Calculated properties

amorphous Ga-Zn oxide (Ga:Zn = 1:1), Zn atom (bonded to 5 O; to 4 O without the defect; 2.66 Å from the defect) at interstitial H (charge -1; as a hydroxyl; nearest metals Zn at 2.5 Å, Ga at 2.6 Å, Ga at 2.6 Å, Zn at 2.7 Å and Zn at 2.9 Å) / DFT-r2SCAN (remark: such values missed their lab check; a learned potential made the glass; metals trap two of the electrons) / electric quadrupole interaction constant C_Q(⁶⁷Zn) 19.8 MHz / asymmetry ηQ of the quadrupole coupling tensor 0.24